Within r²SCAN shifted to the HSE06 gap, AgCuSe (Cmcm) is found to have a theoretical onset above band gap of 0.41 eV, an onset of direct absorption at 10 per μm of 1.54 eV, a direct absorption at 589 nm of 13 per μm and an efficiency of an ideal solar cell 0.5 μm thick by direct absorption of 19.6 %. CsNaThTe₃ (P2₁/m) was studied in r²SCAN+rVV10, where its band centre from the valence band top (filled shells, Te 5s) equals -9.64 eV, its electrons per atom (filled shells, Te 5p) equals 4.7 and its band centre from the valence band top (filled shells, Te 5p) equals -1.15 eV.